Relaxed structures from a DFT study of the reaction O-H* + GeCl4 + H2O → O-GeCl3* + HCl + H2O (first ligand exchange) on α-cristobalite SiO2(101) with 4.9 single silanols per nm²

They can include metastable forms, forms that only their symmetry keeps from distorting, and reference structures, such as a clean host or a free molecule. Many lattices were held, and may come from another functional. Learned potentials proposed many of the starting structures, and made any amorphous part.

A slab (4 Cl, 1 Ge, 18 H, 65 O and 32 Si atoms), relaxed in r2SCAN+rVV10 with the first 40 atoms held:
120
Lattice="12.8567 0 0 -2.0524 12.6918 0 0 0 25" pbc="T T F"
H 7.08 2.814 6
H 3.353 5.987 6
H -0.375 9.16 6
H 8.755 12.333 6
H 1.73 0.184 6.474
H 10.859 3.357 6.474
H 7.132 6.53 6.474
H 3.405 9.703 6.474
O 5.86 1.102 7.332
O 2.133 4.275 7.332
O 11.262 7.448 7.332
O 7.535 10.621 7.332
Si 6.589 2.542 7.355
Si 2.862 5.715 7.355
Si -0.866 8.888 7.355
Si 8.264 12.061 7.355
Si 2.254 0.294 7.843
O 9.266 0.518 7.774
Si 11.383 3.467 7.843
O 5.539 3.691 7.774
Si 7.656 6.64 7.843
O 1.812 6.864 7.774
Si 3.929 9.813 7.843
O 10.942 10.037 7.774
O 0 2.816 7.898
O 9.129 5.989 7.898
O 5.402 9.162 7.898
O 1.675 12.335 7.898
Si 5.232 0.017 8.345
O 2.383 1.84 8.29
Si 1.505 3.19 8.345
O 11.512 5.013 8.29
Si 10.634 6.363 8.345
O 7.785 8.186 8.29
Si 6.907 9.536 8.345
O 4.058 11.358 8.29
O 7.806 2.577 8.414
O 4.078 5.75 8.414
O 0.351 8.923 8.414
O 9.48 12.096 8.414
Si 10.774 11.237 8.846
Si 9.109 1.72 8.851
O 10.409 2.677 8.866
Si 5.38 4.894 8.855
O 6.681 5.85 8.865
Si 1.651 8.065 8.856
O 2.954 9.022 8.866
O -0.772 12.186 8.869
O 5.23 0.61 9.85
O 1.551 3.838 9.82
O 10.66 7.012 9.821
O 6.932 10.187 9.821
O 10.503 10.651 10.322
O 8.941 1.138 10.35
O 5.205 4.329 10.359
O 1.465 7.491 10.356
O 0.149 2.121 11.211
O 9.218 5.332 11.224
O 5.477 8.515 11.217
Si 4.614 0.41 11.328
Si 0.89 3.56 11.26
Si 10.001 6.749 11.265
Si 6.274 9.924 11.264
O 1.781 11.691 11.422
O -0.166 4.737 11.593
O 8.979 7.944 11.627
O 5.259 11.128 11.63
O 3.623 1.638 11.663
Si 11.062 10.821 11.828
Si 9.455 1.359 11.872
Si 5.694 4.548 11.891
Si 1.939 7.682 11.896
O -0.34 10.14 11.913
O 10.926 0.746 12.114
O 7.162 3.925 12.138
O 3.423 7.087 12.124
O 9.554 2.924 12.246
O -1.62 12.38 12.216
Si 12.485 1.08 12.348
O 5.816 6.116 12.266
O 2.029 9.236 12.319
O 5.821 0.458 12.414
O 2.039 3.606 12.397
Si 8.712 4.296 12.371
O 11.17 6.753 12.384
Si 4.963 7.483 12.365
O 7.432 9.934 12.392
Si 1.132 10.581 12.419
Si -0.377 5.869 12.734
Si 5.091 12.282 12.749
O 8.417 0.573 12.832
Si 3.375 2.78 12.792
O 0.908 6.844 12.824
Si 8.755 9.081 12.76
O 10.028 10.073 12.825
O 4.641 3.786 12.851
O -0.124 1.755 13.812
O 8.95 4.971 13.834
O 5.178 8.199 13.818
O 1 11.109 13.931
H 0.789 1.723 14.138
O 3.032 2.127 14.234
H 9.862 4.936 14.16
O -0.744 5.161 14.156
H 6.079 8.152 14.171
O 8.404 8.4 14.197
O 4.844 11.605 14.222
H 4.913 10.642 14.273
H -0.325 4.315 14.353
H 8.855 7.579 14.427
H 1.617 11.737 14.36
H 3.673 1.516 14.642
Cl -0.774 8.539 15.134
H 3.474 12.432 15.072
O 4.649 0.108 15.311
Cl -1.835 11.857 15.644
H 2.414 12.514 16.213
Ge -1.005 10.123 16.507
Cl 0.883 10.586 17.391
Cl 10.572 9.464 18.066

A slab (3 Cl, 1 Ge, 15 H, 64 O and 32 Si atoms), relaxed in r2SCAN+rVV10 with the first 40 atoms held:
115
Lattice="12.8567 0 0 -2.0524 12.6918 0 0 0 25" pbc="T T F"
H 7.08 2.814 6
H 3.353 5.987 6
H -0.375 9.16 6
H 8.755 12.333 6
H 1.73 0.184 6.474
H 10.859 3.357 6.474
H 7.132 6.53 6.474
H 3.405 9.703 6.474
O 5.86 1.102 7.332
O 2.133 4.275 7.332
O 11.262 7.448 7.332
O 7.535 10.621 7.332
Si 6.589 2.542 7.355
Si 2.862 5.715 7.355
Si -0.866 8.888 7.355
Si 8.264 12.061 7.355
Si 2.254 0.295 7.843
O 9.267 0.518 7.774
Si 11.383 3.467 7.843
O 5.539 3.691 7.774
Si 7.656 6.64 7.843
O 1.812 6.864 7.774
Si 3.929 9.813 7.843
O 10.941 10.037 7.774
O 0 2.816 7.898
O 9.129 5.989 7.898
O 5.402 9.162 7.898
O 1.675 12.335 7.898
Si 5.232 0.017 8.345
O 2.383 1.84 8.29
Si 1.505 3.19 8.345
O 11.512 5.013 8.29
Si 10.634 6.363 8.345
O 7.785 8.186 8.29
Si 6.907 9.536 8.345
O 4.058 11.358 8.29
O 7.806 2.577 8.414
O 4.078 5.75 8.414
O 0.351 8.923 8.414
O 9.481 12.096 8.414
Si 10.775 11.238 8.848
Si 9.107 1.719 8.854
O 10.409 2.676 8.864
Si 5.379 4.893 8.853
O 6.681 5.848 8.865
Si 1.651 8.065 8.853
O 2.953 9.022 8.868
O -0.772 12.187 8.868
O 5.251 0.642 9.837
O 1.528 3.828 9.825
O 10.669 7.011 9.82
O 6.926 10.179 9.823
O 10.524 10.662 10.335
O 8.93 1.148 10.354
O 5.191 4.324 10.355
O 1.461 7.484 10.351
O 0.115 2.127 11.243
O 9.223 5.319 11.208
O 5.468 8.508 11.223
Si 4.609 0.403 11.297
Si 0.869 3.561 11.268
Si 9.993 6.743 11.254
Si 6.257 9.924 11.264
O 1.739 11.69 11.256
O -0.166 4.755 11.608
O 8.959 7.934 11.59
O 5.241 11.126 11.614
O 3.601 1.615 11.652
Si 9.409 1.355 11.891
Si 5.68 4.538 11.886
Si 1.93 7.681 11.889
Si 11.033 10.832 11.86
O -0.352 10.18 11.995
O 10.882 0.742 12.135
O 7.152 3.927 12.125
O 3.408 7.089 12.138
O 9.53 2.92 12.275
O 5.793 6.103 12.269
O 2.026 9.249 12.278
Si 1.166 10.611 12.312
O -1.666 12.386 12.273
O 5.765 0.391 12.425
Si 12.435 1.091 12.381
O 2.034 3.604 12.388
Si 8.7 4.3 12.364
O 11.151 6.762 12.385
Si 4.954 7.478 12.372
O 7.422 9.926 12.387
Si -0.392 5.889 12.746
Si 8.732 9.05 12.745
O 8.351 0.581 12.83
Si 3.362 2.764 12.772
O 4.636 3.756 12.844
O 0.884 6.882 12.831
O 10.008 10.042 12.83
Si 5.053 12.239 12.785
O -0.183 1.776 13.841
O 8.923 5.019 13.812
O 5.166 8.182 13.828
O 1.307 11.327 13.77
H 0.724 1.739 14.179
O 2.984 2.119 14.216
H 9.824 4.963 14.166
O -0.752 5.179 14.167
H 6.074 8.186 14.165
O 8.389 8.317 14.158
O 4.881 11.538 14.231
H -0.365 4.314 14.344
H 8.702 7.41 14.27
H 4.831 10.575 14.264
H 3.579 1.489 14.637
Ge 1.178 10.768 15.413
Cl 2.508 9.168 15.764
Cl -0.816 10.173 15.783
Cl 1.692 12.445 16.602

A slab (3 Cl, 1 Ge, 15 H, 64 O and 32 Si atoms), relaxed in r2SCAN+rVV10 with the first 40 atoms held:
115
Lattice="12.8567 0 0 -2.0524 12.6918 0 0 0 25" pbc="T T F"
H 7.08 2.814 6
H 3.353 5.987 6
H -0.375 9.16 6
H 8.755 12.333 6
H 1.73 0.184 6.474
H 10.859 3.357 6.474
H 7.132 6.53 6.474
H 3.405 9.703 6.474
O 5.86 1.102 7.332
O 2.133 4.275 7.332
O 11.262 7.448 7.332
O 7.535 10.621 7.332
Si 6.589 2.542 7.355
Si 2.862 5.715 7.355
Si -0.866 8.888 7.355
Si 8.264 12.061 7.355
Si 2.254 0.295 7.843
O 9.267 0.518 7.774
Si 11.383 3.467 7.843
O 5.539 3.691 7.774
Si 7.656 6.64 7.843
O 1.812 6.864 7.774
Si 3.929 9.813 7.843
O 10.941 10.037 7.774
O 0 2.816 7.898
O 9.129 5.989 7.898
O 5.402 9.162 7.898
O 1.675 12.335 7.898
Si 5.232 0.017 8.345
O 2.383 1.84 8.29
Si 1.505 3.19 8.345
O 11.512 5.013 8.29
Si 10.634 6.363 8.345
O 7.785 8.186 8.29
Si 6.907 9.536 8.345
O 4.058 11.358 8.29
O 7.806 2.577 8.414
O 4.078 5.75 8.414
O 0.351 8.923 8.414
O 9.481 12.096 8.414
Si 10.775 11.238 8.848
Si 9.108 1.719 8.854
O 10.409 2.677 8.865
Si 5.379 4.893 8.853
O 6.682 5.848 8.866
Si 1.651 8.065 8.853
O 2.952 9.022 8.867
O -0.772 12.187 8.868
O 5.251 0.641 9.837
O 1.527 3.827 9.826
O 10.669 7.011 9.82
O 6.926 10.179 9.823
O 10.524 10.662 10.335
O 8.931 1.148 10.354
O 5.192 4.323 10.354
O 1.461 7.485 10.351
O 0.116 2.125 11.246
O 9.226 5.316 11.208
O 5.468 8.506 11.222
Si 4.611 0.402 11.298
Si 0.869 3.559 11.27
Si 9.994 6.741 11.254
Si 6.258 9.923 11.265
O 1.743 11.688 11.26
O -0.166 4.752 11.613
O 8.958 7.93 11.592
O 5.242 11.124 11.617
O 3.602 1.613 11.652
Si 9.411 1.352 11.891
Si 5.682 4.536 11.885
Si 1.931 7.68 11.89
Si 11.034 10.83 11.859
O -0.35 10.178 11.992
O 10.884 0.739 12.134
O 7.154 3.924 12.123
O 3.409 7.087 12.137
O 9.533 2.918 12.276
O 5.795 6.101 12.266
O 2.027 9.248 12.282
Si 1.167 10.61 12.314
O -1.665 12.384 12.275
O 5.768 0.394 12.424
Si 12.436 1.089 12.384
O 2.035 3.602 12.389
Si 8.702 4.297 12.363
O 11.152 6.762 12.385
Si 4.955 7.476 12.371
O 7.422 9.924 12.387
Si -0.392 5.889 12.748
Si 8.732 9.049 12.745
O 8.354 0.578 12.831
Si 3.364 2.762 12.772
O 4.638 3.754 12.843
O 0.885 6.881 12.831
O 10.01 10.039 12.828
Si 5.055 12.239 12.786
O -0.185 1.771 13.845
O 8.924 5.015 13.813
O 5.168 8.177 13.828
O 1.303 11.322 13.775
H 0.722 1.735 14.184
O 2.988 2.117 14.217
H 9.824 4.96 14.167
O -0.751 5.186 14.172
H 6.076 8.177 14.166
O 8.394 8.319 14.16
O 4.877 11.541 14.233
H 8.712 7.415 14.277
H 4.835 10.577 14.27
H -0.358 4.325 14.357
H 3.579 1.478 14.63
Ge 1.16 10.75 15.412
Cl -0.821 10.09 15.742
Cl 2.534 9.191 15.779
Cl 1.595 12.435 16.621

A slab (3 Cl, 1 Ge, 15 H, 64 O and 32 Si atoms), relaxed in r2SCAN+rVV10 with the first 40 atoms held:
115
Lattice="12.8567 0 0 -2.0524 12.6918 0 0 0 25" pbc="T T F"
H 7.08 2.814 6
H 3.353 5.987 6
H -0.375 9.16 6
H 8.755 12.333 6
H 1.73 0.184 6.474
H 10.859 3.357 6.474
H 7.132 6.53 6.474
H 3.405 9.703 6.474
O 5.86 1.102 7.332
O 2.133 4.275 7.332
O 11.262 7.448 7.332
O 7.535 10.621 7.332
Si 6.589 2.542 7.355
Si 2.862 5.715 7.355
Si -0.866 8.888 7.355
Si 8.264 12.061 7.355
Si 2.254 0.295 7.843
O 9.267 0.518 7.774
Si 11.383 3.467 7.843
O 5.539 3.691 7.774
Si 7.656 6.64 7.843
O 1.812 6.864 7.774
Si 3.929 9.813 7.843
O 10.941 10.037 7.774
O 0 2.816 7.898
O 9.129 5.989 7.898
O 5.402 9.162 7.898
O 1.675 12.335 7.898
Si 5.232 0.017 8.345
O 2.383 1.84 8.29
Si 1.505 3.19 8.345
O 11.512 5.013 8.29
Si 10.634 6.363 8.345
O 7.785 8.186 8.29
Si 6.907 9.536 8.345
O 4.058 11.358 8.29
O 7.806 2.577 8.414
O 4.078 5.75 8.414
O 0.351 8.923 8.414
O 9.481 12.096 8.414
Si 1.648 8.064 8.849
Si 10.778 11.24 8.845
Si 9.108 1.72 8.851
O 10.409 2.677 8.864
Si 5.378 4.893 8.854
O 6.681 5.848 8.866
O 2.953 9.019 8.869
O -0.771 12.19 8.867
O 5.263 0.637 9.84
O 1.546 3.841 9.817
O 10.647 7.009 9.824
O 6.936 10.154 9.835
O 8.944 1.133 10.348
O 1.418 7.481 10.338
O 10.553 10.665 10.334
O 5.183 4.32 10.353
O 0.145 2.122 11.209
Si 4.637 0.37 11.302
Si 0.894 3.558 11.259
O 9.232 5.335 11.258
Si 10.009 6.756 11.284
O 5.482 8.503 11.278
Si 6.298 9.903 11.293
O 1.802 11.64 11.257
O -0.148 4.736 11.613
O 5.287 11.121 11.63
O 3.614 1.562 11.674
O 8.992 7.953 11.656
Si 11.091 10.847 11.847
Si 9.46 1.354 11.868
Si 5.695 4.507 11.881
Si 1.943 7.631 11.86
O 3.419 7.004 12.003
O -0.303 10.169 11.981
O 10.93 0.73 12.107
O 7.166 3.878 12.075
O 9.569 2.918 12.24
O -1.59 12.404 12.246
O 5.806 6.066 12.291
O 2.072 9.193 12.283
Si 1.222 10.563 12.309
O 5.797 0.36 12.431
Si 12.482 1.091 12.354
O 2.063 3.58 12.374
Si 8.701 4.277 12.371
O 11.197 6.76 12.38
Si 4.939 7.423 12.365
O 7.457 9.912 12.418
O 8.418 0.575 12.831
Si 3.379 2.732 12.774
O 4.663 3.708 12.841
Si -0.368 5.868 12.755
O 0.923 6.844 12.836
Si 8.803 9.09 12.804
O 10.06 10.105 12.834
Si 5.108 12.252 12.775
O -0.151 1.783 13.814
O 1.379 11.268 13.773
O 8.829 4.915 13.855
O 5.128 8.007 13.867
H 4.757 8.872 14.078
H 0.756 1.758 14.155
O 2.984 2.103 14.223
H 9.72 5.072 14.196
O -0.716 5.157 14.175
O 4.917 11.54 14.228
H -0.408 4.252 14.305
O 8.7 8.47 14.292
H 8.012 7.817 14.455
H 3.569 1.465 14.646
H 5.663 11.581 14.831
Ge 1.214 10.705 15.41
Cl -0.783 10.117 15.748
Cl 2.527 9.092 15.801
Cl 1.725 12.378 16.612

A slab (3 Cl, 1 Ge, 15 H, 64 O and 32 Si atoms), relaxed in r2SCAN+rVV10 with the first 40 atoms held:
115
Lattice="12.8567 0 0 -2.0524 12.6918 0 0 0 25" pbc="T T F"
H 7.08 2.814 6
H 3.353 5.987 6
H -0.375 9.16 6
H 8.755 12.333 6
H 1.73 0.184 6.474
H 10.859 3.357 6.474
H 7.132 6.53 6.474
H 3.405 9.703 6.474
O 5.86 1.102 7.332
O 2.133 4.275 7.332
O 11.262 7.448 7.332
O 7.535 10.621 7.332
Si 6.589 2.542 7.355
Si 2.862 5.715 7.355
Si -0.866 8.888 7.355
Si 8.264 12.061 7.355
Si 2.254 0.294 7.843
O 9.266 0.518 7.774
Si 11.383 3.467 7.843
O 5.539 3.691 7.774
Si 7.656 6.64 7.843
O 1.812 6.864 7.774
Si 3.929 9.813 7.843
O 10.942 10.037 7.774
O 0 2.816 7.898
O 9.129 5.989 7.898
O 5.402 9.162 7.898
O 1.675 12.335 7.898
Si 5.232 0.017 8.345
O 2.383 1.84 8.29
Si 1.505 3.19 8.345
O 11.512 5.013 8.29
Si 10.634 6.363 8.345
O 7.785 8.186 8.29
Si 6.907 9.536 8.345
O 4.058 11.358 8.29
O 7.806 2.577 8.414
O 4.078 5.75 8.414
O 0.351 8.923 8.414
O 9.48 12.096 8.414
Si 10.775 11.238 8.849
Si 9.108 1.719 8.855
O 10.409 2.676 8.865
Si 5.38 4.893 8.853
O 6.681 5.849 8.866
Si 1.652 8.065 8.853
O 2.953 9.023 8.868
O -0.772 12.187 8.869
O 5.253 0.64 9.838
O 1.526 3.827 9.826
O 10.67 7.012 9.819
O 6.927 10.183 9.821
O 10.524 10.66 10.335
O 8.931 1.147 10.354
O 5.192 4.323 10.355
O 1.465 7.486 10.352
O 9.225 5.32 11.209
O 5.47 8.511 11.22
Si 4.611 0.405 11.299
O 0.112 2.13 11.252
Si 0.869 3.563 11.272
Si 9.995 6.745 11.254
Si 6.258 9.928 11.263
O 1.735 11.696 11.263
O 3.606 1.622 11.648
O -0.161 4.76 11.615
O 8.959 7.936 11.591
O 5.241 11.128 11.615
Si 9.41 1.354 11.89
Si 5.683 4.539 11.885
Si 1.935 7.686 11.89
Si 11.033 10.831 11.859
O -0.352 10.177 11.993
O 10.882 0.739 12.136
O 7.154 3.927 12.125
O 3.412 7.094 12.141
O 9.532 2.92 12.272
O 5.797 6.105 12.263
O 2.03 9.255 12.276
Si 1.164 10.613 12.314
O -1.664 12.385 12.27
O 5.765 0.393 12.428
Si 12.434 1.089 12.385
O 2.036 3.605 12.392
Si 8.702 4.299 12.364
O 11.153 6.768 12.384
Si 4.96 7.48 12.37
O 7.423 9.93 12.385
Si -0.389 5.898 12.749
Si 8.731 9.053 12.744
O 8.351 0.582 12.83
Si 3.366 2.766 12.772
O 4.638 3.761 12.844
O 0.887 6.89 12.832
O 10.01 10.042 12.832
Si 5.054 12.241 12.786
O 8.925 5.015 13.814
O 5.178 8.182 13.826
O 1.299 11.32 13.778
O -0.187 1.762 13.85
H 0.72 1.729 14.188
O 2.994 2.117 14.216
H 9.825 4.959 14.168
O -0.754 5.203 14.176
H 6.089 8.187 14.158
O 8.382 8.323 14.157
O 4.883 11.54 14.233
H 8.706 7.421 14.279
H 4.837 10.577 14.268
H -0.329 4.365 14.39
H 3.588 1.479 14.626
Ge 1.175 10.74 15.415
Cl 2.538 9.165 15.755
Cl -0.807 10.099 15.773
Cl 1.65 12.414 16.623

A slab (3 Cl, 1 Ge, 15 H, 64 O and 32 Si atoms), relaxed in r2SCAN+rVV10 with the first 40 atoms held:
115
Lattice="12.8567 0 0 -2.0524 12.6918 0 0 0 25" pbc="T T F"
H 7.08 2.814 6
H 3.353 5.987 6
H -0.375 9.16 6
H 8.755 12.333 6
H 1.73 0.184 6.474
H 10.859 3.357 6.474
H 7.132 6.53 6.474
H 3.405 9.703 6.474
O 5.86 1.102 7.332
O 2.133 4.275 7.332
O 11.262 7.448 7.332
O 7.535 10.621 7.332
Si 6.589 2.542 7.355
Si 2.862 5.715 7.355
Si -0.866 8.888 7.355
Si 8.264 12.061 7.355
Si 2.254 0.295 7.843
O 9.267 0.518 7.774
Si 11.383 3.467 7.843
O 5.539 3.691 7.774
Si 7.656 6.64 7.843
O 1.812 6.864 7.774
Si 3.929 9.813 7.843
O 10.941 10.037 7.774
O 0 2.816 7.898
O 9.129 5.989 7.898
O 5.402 9.162 7.898
O 1.675 12.335 7.898
Si 5.232 0.017 8.345
O 2.383 1.84 8.29
Si 1.505 3.19 8.345
O 11.512 5.013 8.29
Si 10.634 6.363 8.345
O 7.785 8.186 8.29
Si 6.907 9.536 8.345
O 4.058 11.358 8.29
O 7.806 2.577 8.414
O 4.078 5.75 8.414
O 0.351 8.923 8.414
O 9.481 12.096 8.414
Si 10.779 11.239 8.847
Si 9.108 1.72 8.852
O 10.409 2.677 8.866
Si 5.377 4.892 8.856
O 6.68 5.848 8.866
Si 1.647 8.066 8.851
O 2.954 9.018 8.869
O -0.771 12.191 8.867
O 5.254 0.629 9.841
O 1.547 3.844 9.815
O 10.643 7.005 9.826
O 6.949 10.156 9.832
O 1.415 7.503 10.347
O 10.562 10.663 10.338
O 8.938 1.142 10.352
O 5.18 4.323 10.356
O 0.139 2.127 11.202
Si 4.628 0.381 11.305
Si 0.885 3.564 11.253
O 9.221 5.341 11.264
Si 10.004 6.759 11.286
O 5.484 8.508 11.276
Si 6.309 9.902 11.285
O 1.804 11.65 11.315
O -0.162 4.739 11.599
O 5.295 11.126 11.602
O 3.608 1.58 11.659
O 8.993 7.962 11.653
Si 9.455 1.366 11.874
Si 5.682 4.511 11.887
Si 1.936 7.643 11.872
Si 11.096 10.851 11.853
O 3.414 7.016 12
O -0.299 10.182 12.008
O 10.924 0.743 12.107
O 7.153 3.883 12.084
O -1.6 12.412 12.242
O 9.555 2.927 12.252
O 5.793 6.07 12.297
O 2.062 9.195 12.333
O 5.813 0.402 12.412
Si 12.477 1.099 12.351
O 2.049 3.594 12.374
Si 8.687 4.286 12.38
O 11.192 6.761 12.384
Si 4.933 7.432 12.363
O 7.456 9.915 12.417
Si 1.222 10.576 12.377
Si -0.374 5.863 12.75
Si 5.108 12.262 12.728
O 8.412 0.579 12.836
Si 3.362 2.739 12.767
O 4.645 3.717 12.845
O 0.92 6.836 12.835
Si 8.804 9.095 12.806
O 10.062 10.109 12.839
O -0.154 1.797 13.808
O 1.38 11.295 13.833
O 8.813 4.928 13.863
O 5.114 8.026 13.864
H 4.885 8.948 14.024
H 0.754 1.765 14.148
O 4.939 11.449 14.139
O 2.97 2.076 14.202
O -0.712 5.143 14.167
H 9.702 5.089 14.204
H -0.424 4.229 14.28
O 8.692 8.464 14.287
H 7.993 7.822 14.447
H 3.509 1.343 14.52
H 1.327 10.743 14.619
Ge 4.604 11.887 15.786
Cl 5.694 1.083 15.895
Cl 3.334 10.359 16.534
Cl 6.397 11.927 16.886
